| formula | symmetry | functional | result |
|---|---|---|---|
| Hg2SnCl6 (mercury tin chloride) | C2/m | the Bethe-Salpeter equation (on r2SCAN's bands) | BSE binding energy of the lowest singlet exciton 0.449 eV; energy separation from S1 to the first bright excitonic state 0.000 meV; energy of the first non-dark singlet exciton relative to the lowest singlet 0.000 meV; total oscillator strength of the lowest bright exciton 3.88 per nm³; oscillator strength of the first bright exciton along its strongest polarization direction 11.6 per nm³; singlet–triplet energy gap ΔEST 432.6 meV |
| YCuSe2 | P3m1 | HSE06 | calculated band gap Eg 1.96 eV |
| La3Si2O8Cl | C2/c | r²SCAN | calculated band gap Eg 5.30 eV |
| intermetallic RhSn | P-62m | r²SCAN | ρ 9.45 g cm⁻³; decomposition energy ΔEd (compound minus competing phases) -56 meV atom⁻¹; cohesive energy (E_coh) 4.84 eV/atom; D(EF) 0.22 per eV per atom |
| URuGe (uranium ruthenium germanide) | Pnma | r²SCAN | largest atomic magnetic moment 1.65 μB; μ0M 0.00 T; abs((N_↑ − N_↓)/(N_↑ + N_↓)) at EF 0.0 %; E(lowest non-FM order) − E(FM) -7 meV per magnetic atom |
| L12 NbRu3 | Pm-3m | PBEsol | resistivity anisotropy ρ_max/ρ_min 1.00; e-ph-limited resistivity at 300 K, minimised over current direction 12.22 micro-ohm cm; line resistivity at 8 nm linewidth and 300 K (square cross-section) 18.7 micro-ohm cm |
| Cs2AlBS4 | Fddd | r2SCAN+rVV10 | average volume per atom 27.9 Å^3/atom |
| cubic Rb2KGaF6 | - | HSE06 | calculated minimum direct band gap 8.46 eV |
| LiRhSn4 | I4/mcm | r²SCAN | solar absorptance of a flat surface 37 %; Q_LSP (−ε′/ε″) at 250 nm 0.79; power reflection coefficient at 250 nm 60 %; visible light transmittance of a film 10 nm thick 17 % |
| permingeatite (Cu3SbSe4) | - | r²SCAN | unscreened plasma frequency ωp from the r²SCAN functional 1.79 eV; r2SCAN resistivity of a square wire of width 8 nm at 300 K 116.9 micro-ohm cm; ρph(77 K) from Ziman's formula with r2SCAN 14.20 micro-ohm cm; phonon-limited (1/ρ)(dρ/dT) at T = 300 K from r2SCAN 0.35 % per K; Drude mean free time of electrons at 300 K from the r2SCAN functional 20.4 fs; maximum-to-minimum directional resistivity ratio from the r²SCAN functional 1.49 |
| barium cyanamide (BaCN2) | I4/mcm | r2SCAN+rVV10 | average volume per atom 16.1 Å^3/atom |
| Ga2BAs2O8(AsO4) | I-4 | HSE06 | calculated band gap Eg 5.85 eV |
| K2HgF4 (potassium mercury fluoride) | I4/mmm | r2SCAN+rVV10 | ρ 4.41 g cm⁻³; decomposition energy ΔEd (compound minus competing phases) 66 meV atom⁻¹; cohesive energy (E_coh) 3.25 eV/atom |
| Ga2Si2O7 | C2/m | a calculation of effective masses (r2SCAN on HSE06's structure, without spin-orbit coupling) | smallest principal effective mass of holes 1.72 m0; maximum eigenvalue of the hole effective-mass tensor 7.39 m0; energy separation to the next band at the valence band maximum 0.38 eV; closest approach in energy of the next band to the lowest conduction band in the vicinity of the CBM 2.91 eV; smallest separation ΔE_min to the next band for near-edge hole states 0.00 eV |
| Tl4SrV2O8 (thallium strontium vanadium oxide) | I41/a | r2SCAN+rVV10 | ρ 6.72 g cm⁻³; decomposition energy ΔEd (compound minus competing phases) 35 meV atom⁻¹; cohesive energy (E_coh) 5.03 eV/atom |
| SrBeSiO4 | I-4 | HSE06 | calculated band gap Eg 6.95 eV |
| LiB2C2 | Pmm2 | r²SCAN | average volume per atom 9.0 Å^3/atom |
| Tl2Pb2Ge2O7 | P-3m1 | r²SCAN | total magnetic moment per atom 0.00 μB per atom |
| (HCl)(HI)2 | Cmc21 | r2SCAN+rVV10 | average volume per atom 25.3 Å^3/atom |
| Sc3Ga5O12 (scandium gallium oxide) | Pm | r²SCAN | average volume per atom 11.5 Å^3/atom |
| K2PtH4 (potassium platinum hydride) | P42/mnm | r2SCAN+rVV10 | formation energy per atom -0.47 eV/atom |
| Ge2P2S6 | Pc | r2SCAN+rVV10 | total magnetic moment per atom 0.00 μB per atom |
| YZn2 | Imma | r²SCAN | current spin polarisation (positive for majority spin) 0.0 %; minimum plasma frequency over all directions 3.73 eV; ħω_p (largest principal component) 4.73 eV; bulk resistivity times mean free path, ρ0λ 15.4 10⁻¹⁶ Ω m²; ρ × λ (best axis) 13.0 10⁻¹⁶ Ω m²; ρ0λ along the worst transport axis 17.7 10⁻¹⁶ Ω m² |
| BaTaTe3 (barium tantalum telluride) | P63/mmc | r2SCAN+rVV10 | spectral width of the hyperbolic region 0.00 eV; chroma C* 15; lightness L* 64; a* (redness/greenness) -2; b* (yellowness/blueness) 14; minimum plasma energy over polarizations 1.88 eV |